{"formula": "Y2Au4Zn5 intermetallic", "sg": "Fmmm", "xc": "PBEsol", "electronic DOS in a window of about ±0.4 eV centered on the Fermi energy [states/eV per atom]": 0.353}
{"formula": "Pd2Zn5 intermetallic", "sg": "P4/mbm", "case": "(100) face, 4.4-Å-thick slab", "xc": "r2SCAN", "calculated energy gap [eV]": 0.00}
{"formula": "lutetium monogermanide", "sg": "P21/m", "xc": "PBEsol", "incompressibility [GPa]": 93}
{"formula": "strontium iron gallium oxide Sr3Fe2GaO9", "sg": "P-3m1", "case": "neutral vacant iron site (Va_Fe), 45 atoms/cell", "xc": "HSE06", "electronic DOS in a window of about ±0.4 eV centered on the Fermi energy [states/eV per atom]": 0.115, "spin polarization around the Fermi energy [%]": -90.82, "net magnetic moment of the simulation cell (spin only) [μ_B]": 17, "maximum local spin moment [μ_B]": 2.871}